DFT results

MgHgSn2P4 in I-4, Hg vacancy
functional: r²SCAN+rVV10 with HSE06 band edges
remark: further charges may be stable
(+/2+) thermodynamic transition level above the valence band edge: 0.41 eV
(+/2+) thermodynamic transition level below the conduction band edge: 0.93 eV
(2-/+) thermodynamic transition level above the valence band edge: 0.59 eV
(2-/+) thermodynamic transition level below the conduction band edge: 0.76 eV

BaGe₂P₂ in P4₂mc, hydrogen in an interstitial position (Hᵢ), in the growth that favours it most
functional: r²SCAN with HSE06 band edges
formation energy at the VBM for charge state +1: 0.72 eV
formation energy at the VBM for charge state -1: 2.60 eV

BaNiO₂ in Cmcm, nitrogen substitutional on oxygen (N_O), in the growth that favours it most
functional: r²SCAN with HSE06 band edges
ΔHf (EF = E_VBM + Eg/2): 1.89 eV

Cu₂La₂O₂STe in P4mm, vacant copper site (Va_Cu)
functional: r²SCAN with HSE06 band edges
(-/0) thermodynamic transition level above the valence band edge: 0.03 eV
(-/0) thermodynamic transition level below the conduction band edge: 2.27 eV

NaBa2OsO6 in Fm-3m, (110) surface, ending in 2 O over NaBa2OsO2
functional: r²SCAN
outward displacement of the outermost O atoms relative to the slab centre: -0.18 Å

calcium dioxide in C2/c, (101̄)-oriented surface, terminated by O over Ca, from the bulk band edges
functional: HSE
ionization potential (IP): 6.2 eV

ordered Hg₀.₂₅Cd₀.₇₅Te in I4̄2m, iron substitutional on cadmium (Fe_Cd), site 2b at 0 0 0.5
functional: r²SCAN+rVV10 with HSE06 band edges
number of singly occupied orbitals in the +1 charge state: 5
number of singly occupied orbitals in the 0 charge state: 4

Au₃NbTe₄ in P4̄3m, molybdenum substitutional on niobium (Mo_Nb)
functional: HSE
(0/+) thermodynamic transition level above the valence band edge: 0.62 eV
(0/+) thermodynamic transition level below the conduction band edge: 0.96 eV
(-/0) thermodynamic transition level above the valence band edge: 1.06 eV
(-/0) thermodynamic transition level below the conduction band edge: 0.51 eV

GdAl₀.₃₇₅V₀.₆₂₅O₃ in Pnma, chemically disordered alloy
functional: r²SCAN+U
formation energy: -3.4 eV/atom

ordered Sn₀.₅Ge₀.₅O₂ in I4₁md, hydrogen in an interstitial position (Hᵢ), in the growth that favours it most
functional: r²SCAN with HSE06 band edges
ΔHf (EF = E_VBM + Eg/2): -0.27 eV

Cu₂HgS₄Sn in I4̄2m, copper-on-mercury antisite defect (Cu_Hg), in the growth that favours it most
functional: r²SCAN with HSE06 band edges
formation energy at the VBM for charge state 0: 0.68 eV
formation energy at the VBM for charge state -1: 0.71 eV

inverse spinel magnesium gallium oxide in Imma, iron substitutional on magnesium (Fe_Mg)
functional: HSE
(+/2+) thermodynamic transition level above the valence band edge: 0.36 eV
(+/2+) thermodynamic transition level below the conduction band edge: 4.19 eV
(0/+) thermodynamic transition level above the valence band edge: 3.15 eV
(0/+) thermodynamic transition level below the conduction band edge: 1.40 eV